{"formula": "trigonal Ge3Si", "sg": "P3m1, #156", "xc": "rev-vdW-DF2", "calculated band gap [eV]": 0.00}
{"formula": "cubic NiMo3", "sg": "Pm-3m, #221", "case": "at the lattice parameters of Fe3Ni", "xc": "SCAN", "calculated band gap [eV]": 0.00}
{"formula": "Sb2Te3 (antimony telluride)", "case": "isolated sheet, biaxial strain ε∥ = -1%", "xc": "HSE06@PBE", "calculated band gap [eV]": 1.08}
{"formula": "trigonal PbGeSe3", "sg": "P3m1, #156", "xc": "PBE", "calculated band gap [eV]": 0.00}
{"formula": "La2O2Te", "sg": "I4/mmm", "case": "on the lattice of Gd2O2Te", "xc": "LDA", "calculated band gap [eV]": 1.81}
{"formula": "trigonal ZnSiN2 (zinc silicon nitride)", "sg": "P3m1, #156", "case": "at 10 GPa", "xc": "HSE06+D3(BJ)", "calculated band gap [eV]": 2.19}
{"formula": "hexagonal MoTiN2", "sg": "P63/mmc, #194", "case": "under biaxial strain of -2% in the (0001) plane", "xc": "PBE+rVV10L", "calculated band gap [eV]": 0.00}
{"formula": "tetragonal SnPbCs2Cl6", "sg": "P4/mmm, #123", "xc": "HSE06@PBE", "calculated band gap [eV]": 2.13}
{"formula": "BiSb3Se4Te2", "sg": "Pm", "xc": "GW (G0W0 from PBEsol)", "calculated band gap [eV]": 0.44}
{"formula": "orthorhombic Zn5Cd3O8", "sg": "Amm2, #38", "case": "at the lattice parameters of Mg3Zn5O8", "xc": "HSE06@PBE", "calculated band gap [eV]": 1.87}
{"formula": "rhombohedral Al4NPSb2", "sg": "R3m, #160", "case": "at 2 GPa", "xc": "PBEsol", "calculated band gap [eV]": 0.00}
{"formula": "orthorhombic Ge2N2O", "sg": "Cmc21, #36", "xc": "PBEsol", "calculated band gap [eV]": 2.79}
{"formula": "hexagonal Co4YB", "sg": "P6/mmm, #191", "case": "ferromagnetic", "xc": "r²SCAN", "calculated band gap [eV]": 0.00}
{"formula": "PbS", "sg": "Cmcm", "case": "on the lattice of SnS", "xc": "HSE06@PBE", "calculated band gap [eV]": 1.29, "observed": "unstrained PbS (galena, Fm-3m): band gap = 0.4 eV"}
{"formula": "tetragonal WNb", "sg": "I41/amd, #141", "xc": "PBEsol", "calculated band gap [eV]": 0.00}
{"formula": "HfO2", "sg": "P42/nmc", "xc": "GW (G0W0 from LDA)", "calculated band gap [eV]": 6.51, "observed": "HfO2 (amorphous): band gap = 5.7 eV (electron energy loss spectroscopy)"}
{"formula": "W4SSe7", "sg": "P3m1", "xc": "r²SCAN+rVV10", "calculated band gap [eV]": 0.89}
{"formula": "tetragonal Mo3Nb2", "sg": "I4/mmm, #139", "xc": "LAK", "calculated band gap [eV]": 0.00}
{"formula": "rhombohedral AlScYLaO6", "sg": "R3, #146", "xc": "r²SCAN", "calculated band gap [eV]": 5.10}
{"formula": "orthorhombic Ti2SiGe", "sg": "Pmmm, #47", "case": "+2.25% shear deformation between [001] and [010]", "xc": "LDA", "calculated band gap [eV]": 0.00}
{"formula": "monoclinic SnTiTe4", "sg": "P2/m, #10", "case": "under uniaxial strain of +2% in the [010] direction", "xc": "r²SCAN+D3(BJ)-ATM", "calculated band gap [eV]": 0.00}
{"formula": "Na3SI", "sg": "Pm-3m", "case": "started as R32", "xc": "HSE06", "calculated band gap [eV]": 3.47}
{"formula": "trigonal Al4TeSeS2", "sg": "P3m1, #156", "case": "under uniaxial strain of +1.5% in the [1-100] direction", "xc": "HSE06+D3(BJ)", "calculated band gap [eV]": 0.95}
{"formula": "ScSbSeTe2", "case": "isolated sheet", "xc": "HSE06", "calculated band gap [eV]": 1.29}